Relaxed structures from a DFT study of the reaction As4(g) → As4* (adsorption of a growth species) on clean GaAs(111)B-2×2

They can include metastable forms and reference structures, such as a clean host or a free molecule. Learned potentials proposed many of the starting structures, and made any amorphous part.

A slab (As52Ga36H18), relaxed in r2SCAN+rVV10 with the first 45 atoms held:
106
Lattice="13.834 0 0 6.917 11.9806 0 0 0 30" pbc="T T F"
H 3.171 0.087 6
H 5.406 1.204 6
H 12.173 2.704 6
H 10.088 4.08 6
H 12.323 5.197 6
H 5.256 6.697 6
H 17.005 8.073 6
H 5.406 9.191 6
H 12.173 10.691 6
As 4.611 0 6.51
As 11.528 3.994 6.51
As 4.611 7.987 6.51
H 11.528 0 7.4
H 1.153 1.997 7.4
H 8.07 1.997 7.4
H 4.611 3.994 7.4
H 8.07 5.99 7.4
H 14.987 5.99 7.4
H 11.528 7.987 7.4
H 8.07 9.984 7.4
H 14.987 9.984 7.4
Ga 4.611 0 8.97
Ga 11.528 0 8.97
Ga 1.153 1.997 8.97
Ga 8.07 1.997 8.97
Ga 4.611 3.994 8.97
Ga 11.528 3.994 8.97
Ga 8.07 5.99 8.97
Ga 14.987 5.99 8.97
Ga 4.611 7.987 8.97
Ga 11.528 7.987 8.97
Ga 8.07 9.984 8.97
Ga 14.987 9.984 8.97
As 0 0 9.785
As 6.917 0 9.785
As 3.458 1.997 9.785
As 10.375 1.997 9.785
As 6.917 3.994 9.785
As 13.834 3.994 9.785
As 3.459 5.99 9.785
As 10.376 5.99 9.785
As 6.917 7.987 9.785
As 13.834 7.987 9.785
As 10.376 9.984 9.785
As 17.293 9.984 9.785
Ga 13.783 -0.001 12.2
Ga 3.5 2.018 12.224
Ga 10.417 1.976 12.225
Ga 6.866 3.995 12.199
Ga 3.501 5.97 12.225
Ga 10.416 6.012 12.224
Ga 13.784 7.988 12.199
Ga 10.417 9.963 12.224
Ga 17.335 10.005 12.225
Ga 6.894 0 12.269
Ga 13.814 3.996 12.268
Ga 6.897 7.987 12.27
As 2.299 0 12.839
As 9.217 3.994 12.837
As 16.135 7.988 12.839
As 9.227 -0.001 13.075
As 5.771 2.007 13.127
As 12.69 1.99 13.125
As 2.313 3.993 13.076
As 5.77 5.982 13.13
As 12.686 5.999 13.126
As 9.23 7.988 13.078
As 5.772 9.991 13.133
As 12.688 9.975 13.129
Ga 2.307 0 15.197
Ga 9.223 3.995 15.195
Ga 16.141 7.988 15.197
Ga 9.395 0 15.575
Ga 12.596 1.85 15.606
Ga 5.676 2.157 15.609
Ga 2.486 3.991 15.576
Ga 5.672 5.836 15.614
Ga 12.588 6.147 15.608
Ga 9.403 7.988 15.579
Ga 12.593 9.827 15.612
Ga 19.51 10.139 15.618
As 4.534 0.003 16.179
As 1.198 1.924 16.188
As 8.112 2.07 16.183
As 11.444 3.996 16.19
As 8.112 5.922 16.178
As 15.026 6.056 16.168
As 18.359 7.986 16.201
As 15.03 9.909 16.19
As 8.116 10.056 16.191
As 11.515 0.01 16.744
As 4.6 3.993 16.764
As 11.518 7.987 16.764
As 3.77 0.012 18.498
As 1.606 1.24 18.508
As 8.506 2.758 18.503
As 10.654 3.996 18.508
As 8.505 5.248 18.498
As 15.399 6.714 18.491
As 17.553 7.954 18.516
As 15.414 9.204 18.508
As 8.54 10.739 18.509
As 19.06 10.893 20.069
As 10.064 0.01 20.638
As 12.158 1.227 20.776
As 18.584 11.45 22.389

A slab (As52Ga36H18), relaxed in r2SCAN+rVV10 with the first 45 atoms held:
106
Lattice="13.834 0 0 6.917 11.9806 0 0 0 30" pbc="T T F"
H 3.171 0.087 6
H 5.406 1.204 6
H 12.173 2.704 6
H 10.088 4.08 6
H 12.323 5.197 6
H 5.256 6.697 6
H 17.005 8.073 6
H 5.406 9.191 6
H 12.173 10.691 6
As 4.611 0 6.51
As 11.528 3.994 6.51
As 4.611 7.987 6.51
H 11.528 0 7.4
H 1.153 1.997 7.4
H 8.07 1.997 7.4
H 4.611 3.994 7.4
H 8.07 5.99 7.4
H 14.987 5.99 7.4
H 11.528 7.987 7.4
H 8.07 9.984 7.4
H 14.987 9.984 7.4
Ga 4.611 0 8.97
Ga 11.528 0 8.97
Ga 1.153 1.997 8.97
Ga 8.07 1.997 8.97
Ga 4.611 3.994 8.97
Ga 11.528 3.994 8.97
Ga 8.07 5.99 8.97
Ga 14.987 5.99 8.97
Ga 4.611 7.987 8.97
Ga 11.528 7.987 8.97
Ga 8.07 9.984 8.97
Ga 14.987 9.984 8.97
As 0 0 9.785
As 6.917 0 9.785
As 3.458 1.997 9.785
As 10.375 1.997 9.785
As 6.917 3.994 9.785
As 13.834 3.994 9.785
As 3.459 5.99 9.785
As 10.376 5.99 9.785
As 6.917 7.987 9.785
As 13.834 7.987 9.785
As 10.376 9.984 9.785
As 17.293 9.984 9.785
Ga 13.782 0.001 12.201
Ga 3.501 2.018 12.223
Ga 10.417 1.976 12.226
Ga 6.866 3.995 12.199
Ga 3.499 5.971 12.224
Ga 10.417 6.012 12.223
Ga 13.783 7.987 12.199
Ga 10.418 9.964 12.224
Ga 17.335 10.006 12.226
Ga 6.897 0 12.27
Ga 13.814 3.994 12.269
Ga 6.897 7.987 12.269
As 2.299 0.001 12.837
As 9.217 3.993 12.838
As 16.134 7.988 12.838
As 9.229 0 13.081
As 5.772 2.007 13.127
As 12.688 1.99 13.131
As 2.314 3.993 13.075
As 5.769 5.982 13.127
As 12.687 5.999 13.127
As 9.231 7.989 13.074
As 5.772 9.991 13.131
As 12.689 9.974 13.127
Ga 2.309 0.002 15.195
Ga 9.224 3.996 15.196
Ga 16.141 7.989 15.196
Ga 9.401 0.003 15.585
Ga 12.595 1.845 15.615
Ga 5.677 2.156 15.608
Ga 2.488 3.991 15.575
Ga 5.672 5.836 15.609
Ga 12.588 6.146 15.61
Ga 9.404 7.993 15.574
Ga 12.595 9.825 15.61
Ga 19.511 10.136 15.616
As 4.537 0 16.176
As 1.201 1.926 16.188
As 8.113 2.074 16.189
As 11.442 3.996 16.197
As 8.111 5.928 16.167
As 15.027 6.055 16.167
As 18.36 7.985 16.197
As 15.03 9.91 16.191
As 8.118 10.058 16.188
As 11.521 0.001 16.757
As 4.602 3.994 16.762
As 11.518 7.987 16.763
As 3.774 0.002 18.495
As 1.617 1.24 18.506
As 8.49 2.784 18.505
As 10.639 4.017 18.513
As 8.493 5.273 18.49
As 15.41 6.711 18.49
As 17.558 7.962 18.512
As 15.411 9.2 18.508
As 8.536 10.741 18.506
As 17.033 11.971 20.351
As 12.214 1.182 20.539
As 19.114 10.741 20.48
As 18.272 11.91 22.443
